Computed values

triclinic Co2Li2Ni3O8 (#2) / r2SCAN+U / site magnetic moment (max.): 2.38 μB / absolute spin polarisation at the Fermi level: 100 %
tetragonal Cs2F4Pd (#139) / r2SCAN+rVV10 / modulus of rigidity: 8 GPa / tensile modulus: 22 GPa
tetragonal C4GdNZr4 (#129), U: 5, valence: 3 / r2SCAN+U, with Gd³⁺ and U = 5 eV / energy position of the topmost occupied 4f state from r²SCAN+U: -6.1 eV / lowest empty 4f level in r2SCAN+U: 5.4 eV
cubic CuGd2Zn (#225) / PBE / net spin moment: 0.00 μB per atom
cubic Na3SbSe4 / HSE06 / net spin moment: 0.00 μB per atom
rhombohedral C2CrLiO6 (#148), element: Li / r2SCAN+U / average binding energy of the Li atoms: 5.32 eV atom⁻¹ / V_avg for 100% Li extraction: 5.32 V / Li-induced volumetric strain with respect to the empty framework: -1.4 % / energy above the convex hull of competing phases for the host emptied of all lithium: 109 meV per atom / average voltage for full Li extraction: 5.32 V
half-Heusler CuMnSb / PBE / ΔHf: 0.12 eV atom⁻¹
monoclinic CuO4Re (#9) / r2SCAN / ΔHf: -1.41 eV atom⁻¹